DFT results

Calculations on monoclinic Cu$_3$AgIn (space group Cm, monoclinic) with r2SCAN+D3(BJ)-ATM yield an electronic density of states near the Fermi level (within about 0.2 eV) of 0.273 states/eV per atom.
Calculations on rhombohedral Mn$_2$CuMoO$_6$ (space group R3, rhombohedral) with optB88-vdW yield an electronic density of states near the Fermi level (within about 0.2 eV) of 0.451 states/eV per atom, a spin polarization P close to the Fermi level of -62.16 % and a maximum spin magnetic moment on a single atom of 3.873 μ_B.
With rVV10, we obtain for triclinic InBrI$_2$ (space group P$\bar{1}$, triclinic) a minimum optical phonon frequency ω$_{min}$ at the Γ point (imaginary modes negative) of 26.67 cm⁻¹.
Calculations on hexagonal Rb$_3$AgTe (space group P6$_3$/m, hexagonal) with SevenNet-l3i5 (machine-learned potential) (remark: without LO-TO splitting) yield a highest phonon wavenumber at q = 0 (without LO–TO splitting) of 166 cm⁻¹.
With HISS, we obtain for rhombohedral Sr$_2$Au$_3$Ge (space group R$\bar{3}$m, rhombohedral) an electronic density of states near the Fermi level (within about 0.2 eV) of 0.346 states/eV per atom.
Calculations on rhombohedral Sc$_2$ZnSnO$_6$ (space group R3, rhombohedral) with DD-r2SCANH yield a calculated minimum direct band gap of 5.863 eV.
Calculations on trigonal Nb$_2$SnSSe$_5$ (space group P3m1, trigonal) with rVV10 yield a minimum optical phonon frequency ω$_{min}$ at the Γ point (imaginary modes negative) of 20.71 cm⁻¹.
With r²SCAN, we obtain for tetragonal Zr$_8$SnGe$_3$ (space group I4mm, tetragonal) a ΔE$_f$ of -0.67 eV atom⁻¹.
With PBEsol, we obtain for cubic CaYZn$_2$ (space group Fm$\bar{3}$m, cubic) an electron-phonon coupling strength λ of 0.485 and an electron mean free path (EMFP) at room temperature of 4.961 nm.
Calculations on orthorhombic Co$_4$Pt (space group Immm, orthorhombic) with PET-OMat-S (machine-learned potential) yield a ΔE$_f$ of -0.03 eV atom⁻¹.
Calculations on tetragonal CsLi$_2$F$_3$ (space group I4/mmm, tetragonal) with r2SCAN-L yield a calculated band gap of 7.69 eV.
Calculations on rhombohedral ScCd$_3$AlO$_6$ (space group R3m, rhombohedral) with evGW@r2SCAN yield a calculated band gap of 2.44 eV.
With r²SCAN, we obtain for NiAs-type ScTe a cell volume per atom of 25.8 Å3/atom.
Calculations on cubic La$_3$RuSb (space group Pm$\bar{3}$m, cubic) with optB88-vdW yield an electronic density of states near the Fermi level (within about 0.2 eV) of 0.920 states/eV per atom.
Calculations on tetragonal Ta$_2$MoGa (space group P4/mmm, tetragonal) with SG4 (remark: doubtful) yield a Fermi velocity averaged over the Fermi surface of 3.800 10⁵ m/s.
With HSE06, we obtain for rhombohedral Al$_5$N$_2$As$_3$ (space group R3m, rhombohedral) (at p = 3 GPa) a calculated band gap of 0.00 eV.
With r²SCAN, we obtain for cubic PdGe (space group P2$_1$3, cubic) (remark: doubtful: the average over energy may be far from the value at the Fermi level itself, and can even change the other way) an electronic density of states near the Fermi level (within about 0.2 eV) of 0.283 states/eV per atom.
With LDA, we obtain for trigonal Ba$_3$Se$_2$Te (space group P$\bar{3}$m1, trigonal) (remark: without LO-TO splitting) a highest phonon wavenumber at q = 0 (without LO–TO splitting) of 151 cm⁻¹.
Calculations on monoclinic HfTiO$_4$ (space group P2/c, monoclinic) with PBEsol yield an elastic-constant Debye temperature T$_D$ of 406.2 K.
Calculations on tetragonal Hf$_3$Pd (space group P4/mmm, tetragonal) with PBEsol (remark: without LO-TO splitting) yield a highest phonon wavenumber at q = 0 (without LO–TO splitting) of 159 cm⁻¹.
With DD-r2SCANH, we obtain for cubic Na$_2$PdH$_6$ (space group Fm$\bar{3}$m, cubic) (+3% uniaxial deformation along [001]) a calculated minimum direct band gap of 5.937 eV.
Calculations on trigonal CsNaMoCl$_6$ (space group P312, trigonal) ((0001)-plane biaxial strain: -1.2%) with r2SCAN+rVV10 yield a maximum spin magnetic moment on a single atom of 1.520 μ_B.
Calculations on monoclinic Be$_2$Zn$_2$S$_3$Se (space group Pm, monoclinic) with r²SCAN yield an average Be-site bond length (4 nearest neighbors) of 2.175 Å.
With r²SCAN, we obtain for orthorhombic Mg$_2$Ni$_4$AsP$_3$ (space group Amm2, orthorhombic) a cell volume per atom of 13.7 Å3/atom.